tungsten ruthenium silicide (WRu3Si2) [No. 123] by HSE06 -> bulk modulus 314 GPa
intermetallic Fe5Co3Pd2 [No. 123] by PBEsol -> bulk modulus 200 GPa
Ca4InSnGe4 [P4/m] by SevenNet-l3i5 (machine-learned potential) -> bulk modulus 44 GPa
Sr4PSbICl [No. 10] by PBEsol -> bulk modulus 28 GPa
CsAgRuBr5Cl [P1] by PET-OMat-S (machine-learned potential) -> bulk modulus 10 GPa
scandium aluminum gallium oxide (Sc6AlGaO) [No. 216] by r2SCAN -> bulk modulus 85 GPa
Sn5SiN8 [R-3m] by PBEsol -> bulk modulus 189 GPa
yttrium hafnium nitride (Y2HfN3) [No. 164] by SevenNet-l3i5 (machine-learned potential) -> bulk modulus 196 GPa
Sc2MgGeO6 [No. 146] by PBEsol -> bulk modulus 167 GPa
BaIrGe [P4/nmm] by PBEsol -> bulk modulus 26 GPa
CaLaCuTe3 [P21/m] by MACE-MPA-0 (machine-learned potential) -> bulk modulus 31 GPa
Hg3Pb2SnCa3O6Cl6 [No. 8] by PBEsol -> bulk modulus 47 GPa